cubic RbCl(110) on top of rhombohedral RbLaO2(10-14) | r²SCAN+rVV10 | work of separation 0.332 J/m^2 | shortest interatomic distance across the interface 2.93 angstrom | interface dipole potential step ΔV 0.358 eV
cubic ScPd3(100) on top of L10 MnPt(001) | r²SCAN+rVV10 | work of separation 4.59 J/m^2 | shortest interatomic distance across the interface 2.83 angstrom | V_CPD -1.03 eV